{"compound": "Zn5Hg3Se4Te4", "space_group": "#8", "method": "PBEsol+D3(BJ)", "remark": "doubtful: it includes the strain energy of another functional's geometry", "ΔE_mix vs. P3m1 Zn2SeTe and P3m1 Hg2SeTe [meV/atom]": 8.237}